At the r2SCAN+rVV10 level, tetragonal P42/nmc ZrO2 with Ce substituting 6.25% of the cations (stress-free, one quasi-random Zr30Ce2O64 cell) shows a minimum pseudocubic lattice parameter of 5.103 Å, a median of the three pseudocubic lattice parameters of 5.106 Å and a longest pseudocubic lattice parameter of 5.216 Å.
At the scalar-relativistic LDA level, an isolated neutral Cl–Ru atom pair (lowest electronic state found, relative to the separate atoms) (remark: not checked against measurements) shows a two-body interaction energy at 1.2 Å separation of 37.41 eV, a two-body interaction energy at 1.3 Å separation of 21.97 eV, a two-body interaction energy at 1.4 Å separation of 12.11 eV, a two-body interaction energy at 1.5 Å separation of 5.775 eV, a two-body interaction energy at 1.6 Å separation of 1.467 eV and a two-body interaction energy at 1.8 Å separation of -2.976 eV.
At the transition-state theory on optB88-vdW//r2SCAN+rVV10 level, the reaction O-H* + HfCl4 → O-HfCl3* + HCl at a full inhibitor layer of benzotriazole (bound by benzotriazole + OH* → C6H4N3* + H2O; 2.1 per nm²), less one molecule per cell, on amorphous SiO2 with 4.1×10¹⁴ OH/cm² (1.45 nm² cell, gas at 10 Pa) (remark: not checked against measurements; one patch of a glass that a learned potential made; the reference layer relaxed to a lower form; the slab has a lower form; with estimated vibrations) shows an Arrhenius activation energy of the reaction from the adsorbed state at 250 °C of 1.18 eV, a log10 of the first-order rate constant for reaction of the adsorbed species, in s⁻¹, at 250 °C of 1.7, a log10 of the rate constant of the reverse reaction in s⁻¹ at 250 °C of 10.9 and a log10 of the probability of reaction per gas-surface collision at 250 °C of -2.2.
At the r2SCAN+rVV10//rev-vdW-DF2 level, the reaction Sc(N(CH3)2)* → Sc(CH3NCH2)* + H* on Al/Sc-terminated Al3Sc(111) (remark: the same calculation in rev-vdW-DF2 missed its lab check) shows a forward activation barrier from the adsorbed reactant of 1.02 eV.
According to DFT-LDA, tetragonal P42/nmc ZrO2 with Be substituting 3.12% of the cation sites and charge-compensating vacancies on 1.56% of the O sites (clamped to the polar phase's (111) plane at -2% biaxial strain, in its own lowest orientation, one quasi-random Zr31BeO63 cell) (remark: the same calculation in r2SCAN+rVV10 missed its lab check; linear only in small fields) has a one third of the trace of the static dielectric tensor at fixed strain of 35.5, a static ε^S33 in the film frame, fourfold axis at ~55° to the film normal of 41.0, a lowest principal static κ at fixed strain of 21.4, a middle principal static relative permittivity at fixed strain of 36.1 and a largest principal low-frequency dielectric constant, clamped (fixed strain) of 49.1.
According to r2SCAN+rVV10, a C atom (bonded to 3 H and Al) of intact adsorbed AlMe3 on Ru(0001)-p(2×2)-O (θ = 1/4, hcp sites) (coverage 0.99 per nm²) (remark: partly dissociated, with a bond stretched by over 18%; at best metastable, as a reacted form is lower) has a bond distance R(C–H) of 1.09 Å, a bond distance R(C–Al) of 1.95 Å and a height above the topmost non-hydrogen atom of the adsorbate-free surface of 2.7 Å.
According to transition-state theory on HSE06-D3(BJ)//r2SCAN+rVV10, the reaction [C6H5N]H* + Ru(EtCp)2 → [C6H5N]Ru(EtCp)* + EtCpH (Ru(EtCp)2 = bis(ethylcyclopentadienyl)ruthenium) at a full inhibitor layer of aniline (bound by aniline + OH* → C6H6N* + H2O; 2.7 per nm²) on amorphous TiO2 with 4.1 OH per nm² (1.46 nm² cell, gas at 10 Pa) (remark: not checked against measurements; an unconfirmed saddle; one patch of a glass that a learned potential made; the separated products may be too high; with estimated vibrations) has a log10 of the net rate per site in s⁻¹ at 150 °C, ignoring competing reactions of -20.8, a log10 of the net rate per site in s⁻¹ at 250 °C, ignoring competing reactions of -17.1 and a log10 of the net rate per site in s⁻¹ at 350 °C, ignoring competing reactions of -14.6.
According to rev-vdW-DF2, the surface reaction CH2CCH* + O* ⟶ CH2CC* + OH* on the Cu(111) slab has a C-H bond length in the transition state (breaking bond) of 1.31 Å, a d(H–O) at the transition state for the incipient bond of 1.34 Å, a magnitude of the imaginary frequency at the transition state in the rigid-slab approximation of 1407 cm-1, a net Bader charge on the adsorbate in the activated complex of -1.29 e and a zero-point energy contribution to the forward activation barrier of -0.12 eV.
At the PBEsol on HSE06 geometries level, gold on the silicon site in β-Si3N4 (charge -2, spin 1/2, about C1 symmetry, nucleus: Si with 4 N at 1.65 to 1.75 Å, 3.17 Å from the atom with the most spin) shows a net unpaired spin inside the atomic Voronoi polyhedron of 0.007 electrons.
According to r2SCAN molecular dynamics, one impact of a neutral 35 eV Ar atom on W(110) without adsorbates (incident along the normal, on a line that passes 0.87 Å from W at the top and 0.84 Å from W 2.1 Å below the top, slab at 0 K) (remark: not checked against measurements; one trajectory, not a mean) has a number of ruptured substrate bonds in the final configuration of 0.00.
According to r2SCAN-D4//ωB97X-D3(BJ), the gas-phase ion-pair formation e⁻ + GeMe2Br2 → GeMeBr2⁻ + CH3⁺ + e⁻ (remark: not checked against measurements) has a 0 K thermochemical threshold energy of 10.30 eV.
According to r²SCAN, an In atom (with a share of the trapped electrons; neighbours O at 2.15, 2.15, 2.16, 2.30 and 2.44 Å; nearest metal In at 3.12 Å; 4.74 Å from the defect) at interstitial H (charge -1; as a hydroxyl; nearest metals In at 2.6 Å, In at 2.6 Å, In at 3.2 Å, Ga at 3.2 Å and In at 3.3 Å) in a-In-Ga-O (cation ratio In:Ga = 3:1) (remark: such values missed their lab check, which had only other elements; a learned potential made the glass; it may ionize in a larger cell; metals trap two of the electrons, and in HSE06 such forms are almost never as stable as charge +1; the sign means little, as η is near 1) has a C_Q (e²qQ/h) of ¹¹⁵In of -99 MHz and an electric-field-gradient (EFG) asymmetry η of 0.91.
At the r2SCAN with half a core hole level, an O atom (neighbours In at 2.00 Å (which has 5 O), In at 2.06 Å (6 O), In at 2.19 Å (5 O)) in amorphous In-Ga-Zn oxide (In:Ga:Zn = 4:1:1) (defect-free, quenched sample 3, 1 eV broadening, energy scale calibrated to ZnO's measured peak) (remark: such values missed their lab check; a learned potential made the glass) shows a position of the 5th of 5 absorption peaks at the O K edge of 544.8 eV.
According to r²SCAN, Al interstitial in a-Ta50N32O18 (relaxed from the largest voids, mean over sites) (remark: this method missed its lab check; a learned potential made the glass; the glass settled further at some sites; single hops understate the barrier to diffusion) has a min Em (single hop) of 1.00 eV and a transition-state solution energy for the easiest hop, relative to bulk aluminum of 0.79 eV.
At the harmonic transition-state theory on rev-vdW-DF2 level, the elementary step SiI2* + * → SiI* + I* on tetragonal MoSi2(112) with Si termination (remark: this method missed its lab check on barriers; the surface itself rearranges) shows a log10 kb (s⁻¹ per site, unit coverages) at 300 °C of 9.0.
According to rev-vdW-DF2, the sublimation In2(C7H17N2O)2(Me)4(s) → In2(C7H17N2O)2(Me)4(g) (C7H17N2O has SMILES CN(C)CC([O-])CN(C)C) (molecular crystal, space group P-1, 1 formula unit per primitive cell, an ordered model of a disordered crystal) (remark: this method missed its lab check on differences between like compounds) has a ΔZPVE (solid → vapor) of -0.5 kJ/mol.
At the ωB97X-D3(BJ) level, gaseous Si(NEt2)(OMe)3⁺ (doublet, cation of: (diethylamino)trimethoxysilane) shows a ZPE of 7.357 eV.
At the harmonic transition-state theory on r2SCAN+rVV10//rev-vdW-DF2 level, the reaction C2H2* → CHC* + H* on Mo(110) precovered with 10.7 O per nm² (1.12 nm² cell) (remark: the same calculation in rev-vdW-DF2 missed its lab check on clean surfaces' barriers; the layer has a lower arrangement that the search missed; the layer rearranges into a higher form than its reference, and a lower one may exist; any barrier to entering the layer is left out) shows a log10(sr) at 300 °C, with sr the reactive sticking coefficient without blocking by the layer of 0.0.
At the HSE06-D3(BJ)//r2SCAN+rVV10 level, the reaction CF3C2H4SH → C3H4F3S* + H* (by S-H scission) on amorphous HfO2 with 6.7×10¹⁴ OH/cm² (1.19 nm² cell) (remark: not checked against measurements; one patch of a glass that a learned potential made; the product is barely a minimum) shows an energy change of reaction from isolated reactants to adsorbed products of -1.02 eV.
At the DD-RSH-CAM level, sodium on the indium site in indium phosphide InP shows an emission FWHM at 300 K for electron capture in charge state -1 of 0.28 eV.
According to HISS + one-dimensional multiphonon theory with HSE06 coupling, Pd on Si's site in zinc-blende SiGe (F-43m) (an ordered alloy, net spin 1 μB at charge +1 and 0 μB at charge 0) (remark: the same atoms are lower as another defect; the spin is unsure; a lower electronic state was found; the carrier changes its orbital on the way; from an extrapolated curve; near or past the s-wave limit, so it only shows fast capture; such values missed their lab check badly, and real capture can be far faster) has a direct multiphonon hole capture cross-section at 300 K, charge state 0 of 1.4e-14 cm².
At the scalar-relativistic r2SCAN level, an isolated neutral H–Pb atom pair (lowest electronic state found, spin-unrestricted) shows a mean-square total spin ⟨S²⟩ at a distance of 1.3 Å of 0.75, a mean-square total spin ⟨S²⟩ at a distance of 1.4 Å of 0.75 and a mean-square total spin ⟨S²⟩ at a distance of 1.5 Å of 0.75.
According to GGA-PBEsol, Au_5/β-Mo2N(001) (bare surface) (lowest form found, unreacted with the surface) (remark: the same calculation in r2SCAN+rVV10 missed its lab check) has an energy gain per atom on clustering of isolated adatoms (positive if clustering is favourable) of 0.02 eV, an energy cost of splitting off one atom as an isolated adatom of 0.48 eV, an energy per atom relative to the bulk metal of -0.26 eV, a cluster binding energy per atom with respect to atoms in vacuum (> 0 if bound) of 3.99 eV and a fragmentation energy, N → 3 + 2 atoms, both fragments adsorbed of 2.49 eV.
According to DD-PBE0, interstitial O in amorphous In-Zn oxide (In:Zn = 1:3) (at a site where it rests at charge 0 as a peroxide ion, with O bonded to Zn at 1.95 Å, In at 2.21 Å, and O bonded to Zn at 1.95 Å, Zn at 2.06 Å) (remark: a learned potential made the glass; not checked against measurements, and a related check on crystals missed; a single hole may be bound too weakly; one site in one model; includes a lasting rearrangement of the glass) has a (0/1−) charge transition level below the CBM of -0.18 eV, a (1−/2−) charge transition level below the CBM of 1.45 eV, an acceptor ionization energy (0/1−) of 2.96 eV and a (1−/2−) charge transition level above the VBM of 1.32 eV.
According to r2SCAN-D4/SMD//B3LYP-D4, HF2⁻ attack on a Hf(OH)3-OHf(OH)3 cluster representing HfO2 with Hf–O bond rupture in aqueous medium (3 further explicit waters, etchant at 1 mol/L, an alternative to the lowest path found, a path on which the metal first binds the new group) (remark: this method missed its lab check; the metal has fewer neighbors than in many solids, so may react far more easily than its film; the metal may hold too few waters; ωB97M-V's barriers on metals are below measured ones; forms with a further bridge, which can be much lower, were left out) has a largest free energy barrier at 25 °C measured from the reactants or any preceding minimum of 45.1 kJ/mol.
According to HSE06 (relaxed in HSE06), an O vacancy holding one H in amorphous In-Ga-Zn oxide (In:Ga:Zn = 3:1:2) (Fermi level at the conduction band minimum, against ½O2 and ½H2) (remark: a learned potential made the glass; not checked against measurements) has a formation energy standard deviation among defect sites, charge +1 of 0.26 eV.
According to ωB97M-V//ωB97X-D3(BJ), the gas-phase dissociation nOctSH⁻ (in loosely held pieces) → CH3CH2CH2CH2CH2CH2CH2CH2S⁻ + H (parent molecule: 1-octanethiol) (remark: not checked against measurements; the ion is at best metastable) has a dissociation energy D_0 of 1.19 eV.
At the GGA-PBEsol level, tetragonal P42/nmc ZrO2 with Mg substituting 3.12% of the cation sites and charge-compensating vacancies on 1.56% of the O sites (clamped to the polar phase's (001) plane at -1% biaxial strain, in its own lowest orientation, one quasi-random Zr31MgO63 cell) (remark: the same calculation in r2SCAN+rVV10 missed its lab check) shows an energy above the polar Pca2_1 film of 14.7 meV per formula unit.
At the ωB97M-V//ωB97X-D3(BJ) level, the gas-phase fragmentation [MoOBr4]⁺ (rearranged structure) → [MoOBr3]⁺ + Br (remark: not checked against measurements) shows a dissociation energy D_0 of 0.42 eV.
At the HSE06 on r2SCAN geometries level, an O atom (bonded to 1 In and 2 Ga at 1.86 to 2.15 Å) in amorphous In-Ga oxide (In:Ga = 1:1) (defect-free, quenched sample 3) (remark: such values missed their lab check; a learned potential made the glass) shows a ¹⁷O QCC (C_Q) of 5.04 MHz.
At the PBE0-D3(BJ)//ωB97X-D3(BJ) level, gaseous CHI2 (name: diiodomethyl radical) shows an adiabatic ionization energy of 7.82 eV.
According to transition-state theory with Eckart tunneling on r2SCAN-D4//ωB97X-D3(BJ), the gas-phase protolysis WH2Cp2 + N2H4 → WH(NH2NH)Cp2 + H2 (remark: the same calculation in ωB97M-V missed its lab check on rates) has a log10 of the high-pressure-limit rate constant (cm³ molecule⁻¹ s⁻¹) at 100 °C of -47.5, a log10 of the high-pressure-limit rate constant (cm³ molecule⁻¹ s⁻¹) at 200 °C of -40.4, a log10 of the high-pressure-limit rate constant (cm³ molecule⁻¹ s⁻¹) at 300 °C of -35.8 and a log10 of the high-pressure-limit rate constant (cm³ molecule⁻¹ s⁻¹) at 400 °C of -32.5.